Calculations on monoclinic NaY2TeBr5 (Pm) with rev-vdW-DF2 yield a formation energy of -1.71 eV/atom.